Computed values

formula, case, theory, remark, result
Cu(111) (clean surface), "reaction [C6H5N]H* + AlH3(NMe3) → [C6H5N]AlH2(NMe3)* + H2 (AlH3(NMe3) = trihydrido(trimethylamine)aluminium) at a full inhibitor layer of aniline (bound by aniline → C6H6N* + ½ H2; 5.4 per nm²), supercell area of 1.48 nm²", r2SCAN+rVV10, "not checked against measurements; from a constrained structure, not a true saddle", ΔE_TS (vs. separated reactants) 3.97 eV; energy barrier with respect to the adsorbed state 4.26 eV
amorphous HfO₂ with 6.7 OH/nm², "reaction [C7H17NO2Si]H* + Hf(NMe2)4 → [C7H17NO2Si]Hf(NMe2)3* + HNMe2 (Hf(NMe2)4 = tetrakis(dimethylamido)hafnium) at a full inhibitor layer of (3-aminopropyl)triethoxysilane (bound by APTES + H* → SiC7H18NO2* + C2H6O; 1.7 per nm²), less one molecule per cell,, supercell area of 1.19 nm²", ωB97M-V//r2SCAN+rVV10, not checked against measurements; one patch of a glass that a learned potential made; the reference layer relaxed to a lower form, "ΔE_TS (vs. separated reactants) 0.28 eV; energy barrier with respect to the adsorbed state 1.85 eV; final-state energy with products adsorbed, relative to reactants at infinite separation -0.86 eV; ΔE_rxn (separated reactants → separated products) -0.18 eV"
bare TiN(100), "reaction AlHMe2 → C2H6Al* + H* (by C-H scission, on the surface's metal atoms; AlHMe2 = hydridodimethylaluminium) at a full inhibitor layer of aniline (bound by aniline → C6H6N* + ½ H2; 4.5 per nm²), 1.78 nm² cell", optB88-vdW//r2SCAN+rVV10, not checked against measurements; an unconfirmed saddle, "ΔE_TS (vs. separated reactants) 1.92 eV; energy barrier with respect to the adsorbed state 2.52 eV; ΔE‡ shift of the TS level by the inhibitor (inhibited − uninhibited, best site on each) 2.39 eV"
W(110) (clean surface), "reaction HfCp2Me2 → Hf(C5H5)2Me* + Me* (HfCp2Me2 = bis(cyclopentadienyl)dimethylhafnium) at a full inhibitor layer of butanethiol (bound by BuSH → C4H9S* + ½ H2; 6.1 per nm²), less one molecule per cell,, supercell area of 1.48 nm²", optB88-vdW//r2SCAN+rVV10, "not checked against measurements; from a constrained structure, not a true saddle; the reference layer relaxed to a lower form", ΔE_TS (vs. separated reactants) 3.73 eV; energy barrier with respect to the adsorbed state 4.51 eV
Ru(0001) (clean surface), "reaction [C6H6N]* + Hf(MeCp)2Me2 → Me* + [C6H6N]Hf(MeCp)2Me* (Hf(MeCp)2Me2 = dimethylbis(methylcyclopentadienyl)hafnium) at a full inhibitor layer of aniline (bound by aniline → C6H6N* + ½ H2; 1.9 per nm²), less one molecule per cell,, supercell area of 1.57 nm²", r2SCAN+rVV10, "not checked against measurements; from a constrained structure, not a true saddle; the true top may be higher", ΔE_TS (vs. separated reactants) -1.18 eV